First-principles data

| Crystal | Symmetry | Case | Functional | Remark | Result |
|---|---|---|---|---|---|
| isolated system of one neutral nitrogen atom and one neutral ruthenium atom | - | lowest-lying state found, classical elastic scattering, repulsive part of the interaction, vs. relative kinetic energy | scalar-relativistic r²SCAN | not checked against measurements | momentum-transfer cross section at 100 eV 2.35 Å²; momentum-transfer cross section at 300 eV 1.49 Å²; momentum-transfer cross section at 1000 eV 0.752 Å²; momentum-transfer cross section at 3000 eV 0.336 Å² |
| gas-phase reaction SiH3(NiPr2) → SiH(NiPr2) + H2 | - | - | transition-state theory on ωB97M-V//PBE0-D3(BJ) | not checked against measurements | log10 k∞ (s⁻¹) at 200 °C -14.9; log10 k∞ (s⁻¹) at 300 °C -9.9; log10 k∞ (s⁻¹) at 400 °C -6.5 |
| hafnium dioxide | P21/c | baddeleyite phase, a < b < c, β = 100°, uniaxial compression along [001], all other stress components relaxed | r²SCAN | past the first instability in r2SCAN | σ_true (compression positive) at compressive strain ε = 20% 50.3 GPa; σ_true (compression positive) at compressive strain ε = 22% 66.0 GPa; σ_true (compression positive) at compressive strain ε = 24% 83.9 GPa; σ_true (compression positive) at compressive strain ε = 25% 87.8 GPa; σ_true (compression positive) at compressive strain ε = 25.5% 89.7 GPa |
| β-silicon nitride | - | silicon-site manganese, total magnetic moment 2 μB for q = +1 and 3 μB for q = 0 | HISS | such barriers missed their lab check, and real ones can be far lower | classical hole trapping barrier from configuration-coordinate potential energy curves, defect charge 0 before capture 0.00 eV; hole capture barrier from Marcus theory (initial charge state 0) 0.01 eV |
| LaCu2Ge2 | I4/mmm | r2SCAN lattice parameters and atomic positions | r²SCAN with spin–orbit coupling + Boltzmann transport with a constant mean free path | the same calculation in r2SCAN missed its lab check | low-field ordinary Hall constant at 295 K for a field applied along the a direction (positive if hole-like) 4.63 ×10⁻¹⁰ m³/C; low-field ordinary Hall coefficient R_H at 295 K for B ∥ c 1.32 ×10⁻¹⁰ m³/C; orientationally averaged weak-field ordinary Hall coefficient at 295 K 3.53 ×10⁻¹⁰ m³/C |
| clean (111) surface of iridium | - | O atom (bonded to C) of intact adsorbed CoCp(CO)2, at a coverage of 0.98/nm² | r²SCAN ΔSCF on r²SCAN+rVV10 geometries | its lab check passed, but had no case like this; partly dissociated, with a bond stretched by over 18%; at best metastable, as a reacted form is lower | O 1s BE (vs. E_F, one-point calibration to experiment) 531.22 eV |
| isolated system of one neutral rubidium atom and one neutral hafnium atom | - | lowest-lying state found, classical elastic scattering, repulsive part of the interaction, vs. relative kinetic energy | scalar-relativistic PBE0 | not checked against measurements | momentum-transfer cross section at 100 eV 5.16 Å²; momentum-transfer cross section at 300 eV 3.22 Å²; momentum-transfer cross section at 1000 eV 1.79 Å²; momentum-transfer cross section at 3000 eV 0.995 Å² |
| isolated system of one neutral rubidium atom and one neutral mercury atom | - | lowest-lying state found, classical elastic scattering, repulsive part of the interaction, vs. relative kinetic energy | scalar-relativistic CCSD(T) | not checked against measurements | momentum-transfer cross section at 100 eV 5.43 Å²; momentum-transfer cross section at 300 eV 3.44 Å²; momentum-transfer cross section at 1000 eV 1.97 Å²; momentum-transfer cross section at 3000 eV 1.08 Å² |
| diffusion of subsurface O toward the Rh(111) surface | - | weakest-bound of 6 O adatoms per supercell (10.6 atoms/nm²), from its preferred site 2.15 to 4.3 Å below the surface to its preferred subsurface site in the top 2.15 Å, others still adsorbed | r²SCAN+rVV10 + harmonic transition-state theory on rescaled rev-vdW-DF2 geometries and vibrations | not checked against measurements; the slab may have a lower magnetic state | log₁₀ rate constant (s⁻¹) at 200 °C -3.6; log₁₀ rate constant (s⁻¹) at 300 °C -0.7; log₁₀ rate constant (s⁻¹) at 400 °C 1.3 |
| amorphous Al2O3 with 7.2 OH per nm² | - | reaction O-H* + Mo(PhEt)2 → O-Mo(PhEt)(PhEt·H)* (Mo(PhEt)2 = bis(ethylbenzene)molybdenum) at a full inhibitor layer of bis(dimethylamino)dimethylsilane (bound by SiMe2(NMe2)2 + H* → SiC4H12N* + C2H7N; 1.8 per nm²), less one molecule per cell,, 1.11 nm² cell | r²SCAN+rVV10 | an unconfirmed saddle; one patch of a glass that a learned potential made; the slab has a lower form | d_TS(H–C), reacting atoms 1.38 Å; d_TS(Mo–O), reacting atoms 2.08 Å; d_TS(O–H), reacting atoms 1.25 Å; d_TS(Mo–C), reacting atoms 3.17 Å |
| a-InGaZnO (In:Ga:Zn = 2:1:1) | - | 10 non-hydroxyl O atoms (those within 4 Å of the defect) at interstitial H (charge -1; as a hydroxyl; nearest metals In at 2.5 Å, Zn at 2.6 Å, Ga at 2.6 Å, In at 2.6 Å and In at 3.0 Å) | r²SCAN | not checked against measurements; a learned potential made the glass; it may ionize in a larger cell; metals trap two of the electrons, and in HSE06 such forms are almost never as stable as charge +1; includes a lasting rearrangement of the glass; without the cell's charged background, about 0.2 eV higher per unit of positive charge | mean O 1s ΔBE (initial state, same atoms, defective minus defect-free) -0.29 eV |
| InGaZnO4 in a low-density amorphous state at 5.24 g/cm³ | - | In atom (with a share of the trapped electrons; neighbours O at 2.08, 2.30, 2.40 and 2.42 Å; nearest metal Zn at 2.78 Å; 4.0 Å from the defect) at interstitial H (charge -1; as a hydroxyl; nearest metals Ga at 2.4 Å, Zn at 2.5 Å, Ga at 2.6 Å, Zn at 2.6 Å and Zn at 3.0 Å) | HSE06 on r²SCAN geometries | such values missed their lab check, which had only other elements; a learned potential made the glass; metals trap two of the electrons, and in HSE06 such forms are almost never as stable as charge +1; includes a lasting rearrangement of the glass | ¹¹⁵In quadrupolar coupling constant C_Q -481 MHz; quadrupolar asymmetry 0.47 |